compound & case & method & remark & energy relative to the stoichiometric interface (N$_{2}$ reference at 0 K, uncorrected) [eV per N added] \\
\hline
wurtzite-type AlN(0001) capacitor with Ti-terminated TiN(111) electrodes at zero bias & 8 cation planes thick, rock-salt TiN strained to fit the film, abrupt single-domain model, with 2/3 N added for each outermost cation at its top interface, polarized away from the top interface & LDA on r2SCAN+rVV10 geometries & not checked against measurements; an electrode reconstructed; includes any change in the interface's reconstruction & 0.06 \\
wurtzite AlN(0001) capacitor with short-circuited Pt(111) electrodes & 8 cation planes thick, fcc Pt strained to fit the film, abrupt single-domain model, with 1 N added for each outermost cation at its top interface, polarized toward the top interface & r2SCAN+rVV10 & not checked against measurements; an electrode reconstructed; an electrode reconstructed in the reference capacitor; includes any change in the interface's reconstruction & 1.05 \\
a shorted capacitor of wurtzite AlN (0001) between Ru(0001) electrodes & 8 cation planes thick, hcp Ru strained to fit the film, abrupt single-domain model, with 1 N added for each outermost cation at its top interface, polarized away from the top interface & RPBE on r2SCAN+rVV10 geometries & not checked against measurements; includes any change in the interface's reconstruction & 1.28 \\
ferroelectric o-phase (Pca21) ZrO$_{2}$ (001) layer between two grounded Mo (110) contacts & 8 cation planes thick, bcc Mo strained to fit the film, abrupt single-domain model, polarization counted from cubic fluorite, with 1/2 N added for each outermost cation at its top interface, polarized toward the top interface & PBEsol with a finer k-mesh on r2SCAN+rVV10 geometries & not checked against measurements; includes any change in the interface's reconstruction & -1.93 \\
wurtzite-phase Al$_{0.67}$Sc$_{0.33}$N (0001) layer between two grounded Ru (0001) contacts & 8 cation planes thick, ordered alloy with zigzag chains of the rarer cation, hcp Ru strained to fit the film, abrupt single-domain model, with 1 N added for each outermost cation at its top interface, polarized away from the top interface & RPBE on r2SCAN+rVV10 geometries & not checked against measurements; includes any change in the interface's reconstruction & 0.97 \\
short-circuited TiN(111)/ZrO$_{2}$(001)/TiN(111) capacitor with a polar Pca2_1 film and Ti-terminated electrodes & 8 cation planes thick, rock-salt TiN strained to fit the film, abrupt single-domain model, polarization counted from cubic fluorite, with 1/2 N added for each outermost cation at its top interface, polarized toward the top interface & r2SCAN+rVV10 & not checked against measurements; includes any change in the interface's reconstruction & -4.14 \\